## 4H-SiC, vacant Si site adjacent to substitutional S on the C site, 4H polytype, charge -1, spin 1/2, on the hexagonal site of C and the quasi-cubic site of Si, about C1 symmetry, nucleus: Si with 4 C at 1.84 to 1.89 Å, 1.84 Å from the atom with the most spin
DD-PBE0 on HSE06 geometries results
spin-up minus spin-down electron count in the atom's Voronoi cell: 0.009 electrons

## monoclinic HfO₂, substitutional S on the O site adjacent to substitutional In on the Hf site, charge 0, spin 1/2, on the O site with 3 Hf at a mean 2.08 Å, about C1 symmetry, nucleus: Hf with 6 O at 2.04 to 2.22 Å and 1 S at 2.84 Å, 2.84 Å from the atom with the most spin
r2SCAN on HSE06 geometries results
remark: this charge is never the stable one
spin-up minus spin-down electron count in the atom's Voronoi cell: 0.030 electrons

## rutile SnO₂, substitutional N on the O site adjacent to substitutional F on the O site, charge +1, spin 1/2, about C2v symmetry, nucleus: F with 3 Sn at 2.16 to 2.24 Å, part of the defect, 2.66 Å from the atom with the most spin
PBEsol on HSE06 geometries results
spin-up minus spin-down electron count in the atom's Voronoi cell: -0.002 electrons

## HfZrO₄ in Pc, substitutional Y on the Hf site adjacent to substitutional Ga on the Hf site, polar orthorhombic phase, Hf and Zr in alternate (001) planes, charge -1, spin 1/2, about C1 symmetry, nucleus: Ga with 6 O at 1.95 to 2.10 Å, part of the defect, 1.95 Å from the atom with the most spin
HSE06 results
remark: a lower, rearranged state exists
spin-up minus spin-down electron count in the atom's Voronoi cell: -0.011 electrons
s-orbital spin population in the atom's PAW sphere: -0.006 electrons
PAW-sphere p spin population of the atom: -0.008 electrons

## monoclinic ZrO2 in P21/c, Sc on Zr's site next to a vacancy of O, charge 0, spin 1/2, on the O site with 3 Zr at a mean 2.09 Å, about C1 symmetry, nucleus: Zr with 6 O at 2.04 to 2.26 Å, 3.45 Å from the atom with the most spin
PBEsol on HSE06 geometries results
spin-up minus spin-down electron count in the atom's Voronoi cell: 0.224 electrons